formula, system, method, density of states within about 0.4 eV of the Fermi level [states/eV per atom]
tetragonal ZrAl₃, "neutral aluminum vacancy defect (Vac_{Al}) (site 1 of 3), calculated in a cell of 40 atoms", DFT-PBEsol, 0.325